[r²SCAN+rVV10] trigonal CsUTaS6 (P312): Cs 5p PDOS per atom integrated over occupied states = 6.0, occupied Cs 5p band center relative to the valence band maximum = -7.34 eV, U 6d PDOS per atom integrated over occupied states = 2.9, U 5f PDOS per atom integrated over occupied states = 2.8, occupied U 5f band center relative to the valence band maximum = -1.03 eV, Ta 5d PDOS per atom integrated over occupied states = 3.5